{"formula": "ThCu2Ge2", "sg": "I4/mmm", "case": "(112) surface", "xc": "r2SCAN meta-GGA", "WF [eV]": 4.31}
{"formula": "(10-1) Mg3Y4Si2 surface", "sg": "P2/m, No. 10", "xc": "r2SCAN meta-GGA", "WF [eV]": 3.32}
{"formula": "(110) BeOsSi surface", "sg": "Ama2, No. 40", "xc": "r2SCAN meta-GGA", "WF [eV]": 4.88}
{"formula": "(001) Cu2Pd2Y5 surface", "sg": "I4/mmm, No. 139", "xc": "r2SCAN meta-GGA", "WF [eV]": 3.44}
{"formula": "(111) A15 IrMo3 surface", "xc": "r2SCAN meta-GGA", "WF [eV]": 4.27}
{"formula": "RuCuAl2", "sg": "P4/mmm", "case": "(110) surface", "xc": "r2SCAN meta-GGA", "WF [eV]": 4.78}
{"formula": "(210) AlPt2Li surface", "sg": "Fm-3m, No. 225", "xc": "r2SCAN meta-GGA", "WF [eV]": 4.11}
{"formula": "(11-3) InPt2Sr2 surface", "sg": "C2/c, No. 15", "xc": "r2SCAN+rVV10", "WF [eV]": 3.08}
{"formula": "HfTiTaC2N", "sg": "P63mc", "case": "(10-10) surface", "xc": "r2SCAN meta-GGA", "WF [eV]": 3.48}
{"formula": "(0001) In2Hf5B8 surface", "sg": "P-6m2, No. 187", "xc": "r2SCAN meta-GGA", "WF [eV]": 3.99}
{"formula": "(11-2) ZrSc5N4 surface", "sg": "C2/m, No. 12", "xc": "r2SCAN meta-GGA", "WF [eV]": 2.60}
{"formula": "(001) ZrGaSe surface", "sg": "P4/nmm, No. 129", "xc": "r2SCAN meta-GGA", "WF [eV]": 4.99}
{"formula": "(11-22) AlBe2Co3 surface", "sg": "P-3m1, No. 164", "case": "NM calculation", "xc": "r2SCAN meta-GGA", "WF [eV]": 4.46}
{"formula": "(111) Pd2ScSb surface", "sg": "Fm-3m, No. 225", "xc": "r2SCAN meta-GGA", "WF [eV]": 4.91}
{"formula": "(10-17) Al4Ag surface", "sg": "R-3m, No. 166", "xc": "r2SCAN meta-GGA", "WF [eV]": 4.14}
{"formula": "(110) BeLa2SrN3 surface", "sg": "P4/mmm, No. 123", "xc": "DFT (PBEsol)", "WF [eV]": 1.95}
{"formula": "(0001) Nb6Sc5N12 surface", "sg": "R-3m, No. 166", "xc": "r2SCAN meta-GGA", "WF [eV]": 6.24}
{"formula": "(311) rock salt SnSe surface", "xc": "r2SCAN+rVV10", "WF [eV]": 4.03, "experimental value": "SnSe (Pnma): work function = 3.9 eV"}
{"formula": "(100) IrCuTe4 surface", "sg": "P2/m, No. 10", "xc": "r2SCAN+rVV10", "WF [eV]": 5.05}
{"formula": "(10-10) PtNi surface", "sg": "P63/mmc, No. 194", "xc": "r2SCAN meta-GGA", "WF [eV]": 5.25}
{"formula": "(0001) SnRh3Li2 surface", "sg": "P-3m1, No. 164", "xc": "r2SCAN+rVV10", "WF [eV]": 3.81}
{"formula": "(10-11) Os2WNb5 surface", "sg": "R-3m, No. 166", "xc": "r2SCAN meta-GGA", "WF [eV]": 3.62}
{"formula": "ScZr7Al6", "sg": "P-6m2", "case": "(11-22) surface", "xc": "r2SCAN meta-GGA", "WF [eV]": 3.75}
{"formula": "MgZrS2", "sg": "P63/mmc", "case": "(10-14) surface", "xc": "r2SCAN meta-GGA", "WF [eV]": 3.16}
{"formula": "(201) NbTi2N4 surface", "sg": "Cmmm, No. 65", "xc": "DFT (PBEsol)", "WF [eV]": 4.07}
{"formula": "(110) VZrB4 surface", "sg": "Pbam, No. 55", "xc": "r2SCAN meta-GGA", "WF [eV]": 4.56}
{"formula": "(11-20) Sn2Ti surface", "sg": "P6222, No. 180", "xc": "r2SCAN meta-GGA", "WF [eV]": 4.12}
{"formula": "(010) NiTh surface", "sg": "Cmcm, No. 63", "xc": "r2SCAN meta-GGA", "WF [eV]": 2.72}
{"formula": "(100) Cu4ScY surface", "sg": "F-43m, No. 216", "xc": "r2SCAN meta-GGA", "WF [eV]": 3.45}
{"formula": "(100) Sn4Ag2Ca5 surface", "sg": "Pbam, No. 55", "xc": "r2SCAN meta-GGA", "WF [eV]": 3.06}
{"formula": "Ti9In4C6", "sg": "P63/mmc", "case": "(0001) surface", "xc": "r2SCAN meta-GGA", "WF [eV]": 4.19}
{"formula": "(2-1-14) SnGe8 surface", "sg": "P-3, No. 147", "xc": "r2SCAN+rVV10", "WF [eV]": 4.64}